First-principles data

- methylated amorphous SiO2 (a model of SiOCH), with 2.8 Si-CH3 and 1.4 OH per nm², butylphosphonic acid adsorbed, 1.45 nm² cell, gas at 10 Pa: transition-state theory on HSE06-D3(BJ)//r2SCAN+rVV10 (remark: not checked against measurements; one patch of a glass that a learned potential made; the slab may have a lower form) log10 of the equilibrium fractional coverage by the intact molecule, ignoring reactions (250 °C) -3.0